Calculated properties

r²SCAN run on SiC (carborundum) [F4̄3m, cubic], undissociated screw dislocation with interstitial Li at its core,, Burgers vector 1/2⟨110⟩, line along ⟨110⟩, core structure: glide set, reconstructed with a double period, one defect per 12.3 Å of line finished: d_NN(Li) at the dislocation core, q = +1 = 1.93 Å, Loewdin partial charge of the lithium atom at the dislocation core, for overall defect charge +1 = 0.79 e, distance of the lowest-energy site from the dislocation core centre, charge state +1 = 1.4 Å, Voronoi excess volume, before segregation, of its most favourable core site at charge +1 = 2.7 %
r²SCAN run on BAs (boron monoarsenide) [F4̄3m, cubic], interstitial Li at the core of the 90° Shockley partial dislocation with As core atoms, Burgers vector 1/6⟨112⟩, line along ⟨110⟩, glide plane (111), core structure: glide set, with the double-period reconstruction, one defect per 13.5 Å of line finished: d_NN(Li) at the dislocation core, q = -2 = 2.23 Å, Loewdin partial charge of the lithium atom at the dislocation core, for overall defect charge -2 = 0.73 e, Hirshfeld magnetic moment of Li at the dislocation core in charge state -2 = 0.01 Bohr magnetons, distance of the lowest-energy site from the dislocation core centre, charge state -2 = 1.8 Å, Voronoi excess volume, before segregation, of its most favourable core site at charge -2 = 3.4 %
r²SCAN run on GaP (gallium monophosphide) [F4̄3m, cubic], undissociated screw dislocation with interstitial Li at its core,, Burgers vector 1/2⟨110⟩, line along ⟨110⟩, core structure: glide set, reconstructed with a double period, one defect per 15.4 Å of line finished: d_NN(Li), bulk, q = +1 = 2.39 Å, Löwdin atomic charge on Li in the bulk (q = +1) = 0.77 e